With DFT-PBEsol, we obtain for monoclinic RbK2NaI4 in P2/m a m_e* of 0.31 m_0.
With hybrid DFT (HSE06), we obtain for LaAu2Ge2 in I4/mmm (remark: without LO-TO splitting) an ω_max(Γ) of 252 cm^-1.